{"formula": "ScCrAs2(11-20) surface", "sg": "R-3m", "case": "slab thickness = 3.8 Å", "xc": "HSE06", "workfunction [eV]": 4.45}
{"formula": "Zr2AuGe2(100) surface", "sg": "P4/mbm", "case": "slab thickness = 13.6 Å", "xc": "r2SCAN+SOC", "workfunction [eV]": 3.55}
{"formula": "La5GaSe4(100) surface", "sg": "I4/m", "case": "slab thickness = 4.8 Å", "xc": "PBEsol", "workfunction [eV]": 2.77}
{"formula": "IrRh8(001) surface", "sg": "I4/mmm", "case": "slab thickness = 3.8 Å", "xc": "r2SCAN+D3(BJ)+SOC", "workfunction [eV]": 5.23}
{"formula": "CaZr5N6(010) surface", "sg": "C2/m", "case": "slab thickness = 14.6 Å", "xc": "HISS", "workfunction [eV]": 2.52}
{"formula": "YCu4P2", "sg": "P42/mnm", "case": "(001) surface, 7.5 Å film", "xc": "r²SCAN", "workfunction [eV]": 3.83}
{"formula": "Ca3Pd", "case": "thin (010)-oriented layer, roughly 10 angstroms thick", "xc": "r²SCAN", "workfunction [eV]": 2.71}
{"formula": "LaNi4In6(001) surface", "sg": "I-42m", "case": "slab thickness = 4.7 Å", "xc": "r²SCAN", "workfunction [eV]": 4.19}
{"formula": "MgIr2In(110) surface", "sg": "Fm-3m", "case": "slab thickness = 6.7 Å", "xc": "HSE06", "workfunction [eV]": 4.59}
{"formula": "SrAu2Sn2", "sg": "P21/m", "case": "(010) surface, 9.2 Å film", "xc": "HSEsol", "workfunction [eV]": 3.97}
{"formula": "La6Co2N", "sg": "C2/m", "case": "(010) surface, 5.7 Å film", "xc": "PBEsol", "workfunction [eV]": 2.57}
{"formula": "FePtCu(100) surface", "sg": "Imm2", "case": "slab thickness = 4.0 Å", "xc": "AM05", "workfunction [eV]": 4.35}
{"formula": "SrZn2Al2(100) surface", "sg": "I4/mmm", "case": "slab thickness = 4.2 Å", "xc": "PBEsol", "workfunction [eV]": 3.49}
{"formula": "Fe3Sn", "sg": "P63/mmc", "case": "(10-10) surface, 4.6 Å film", "xc": "HSE06", "workfunction [eV]": 4.48}
{"formula": "LaAu2ZnGa(100) surface", "sg": "I-4m2", "case": "slab thickness = 6.5 Å", "xc": "PBEsol", "workfunction [eV]": 3.96}
{"formula": "IrAlO4", "sg": "Cmmm", "case": "(100) surface, 6.2 Å film", "xc": "HSE06", "workfunction [eV]": 7.87}